DFT results

compound & space group & theory & result \\
\hline
BaHgF6 & R-3m & DFT-r2SCAN & effective mass of electrons 12.00 m_e \\
CuIn4AlSe8 & P-42m, No. 111 & DFT-HSE06 & computed band gap E_g 1.31 eV \\
Cs2AgF3 & C2/c, No. 15 & DFT-r2SCAN & energy separation between the two highest valence bands 0.00 eV \\
Bi3O3(PO4) & C2/m & DFT-r2SCAN & electron effective mass in a direction tilted 8 degrees from the c axis 0.40 m_e; m_e* at 8° from the (100) plane normal 0.43 m_e; b-axis electron effective mass 1.6 m_e \\
C6H5O3N & P21 & r²SCAN+rVV10 & shortest H–N bond length 1.04 angstrom; shortest H–O bond length 1.04 angstrom; shortest C–H bond length 1.08 angstrom; shortest C–O bond length 1.24 angstrom; shortest C–N bond length 1.33 angstrom \\
SrCa3Si2 & Pmc21, No. 26 & DFT-r2SCAN & B/G 1.60; compressional wave velocity 5.28 km/s; transverse sound velocity 3.08 km/s; average elastic wave velocity v_m 3.42 km/s; Debye temperature θ_D 331 K; κ_ph,min 0.68 W m-1 K-1 \\
ZrMoGa & Imma, No. 74 & DFT-r2SCAN & Im ε_inter at ħω = 0.5 eV 56; Im ε_inter at ħω = 0.75 eV 36; Im ε_inter at ħω = 1 eV 33; Im ε_inter at ħω = 1.25 eV 35; Im ε_inter at ħω = 1.5 eV 34; Im ε_inter at ħω = 2 eV 26 \\
La2MgMoO6 & P21/c & r²SCAN+U & valence-band separation E_v1 − E_v2 within the VBM spin channel 0.00 eV \\